tetragonal YC2 (I4/mmm), -3% uniaxial strain along [001] by DFT (PBEsol) (remark: without LO-TO splitting) -> top zone-centre optical mode 1712 cm^-1